Crystal	Space group	System	Method	Remark	Result
BaRhIrSn₂	#119	+1.2% equibiaxial strain in (100)	HSE06	-	calculated band gap 0.00 eV
TiSn	#194	-	LDA	doubtful	mean Fermi velocity 2.676 10⁵ m/s
BaAgSn6	P4/mmm	-	PBEsol	-	density of states within about 0.2 eV of the Fermi level 0.443 states/eV per atom
Si3Ge6C	R3m	+1% uniaxial strain along [0001]	PET-OMat-S (machine-learned potential)	-	energy relative to the unstrained cell 0.979 meV/atom; uniaxial stress, positive in tension 1.539 GPa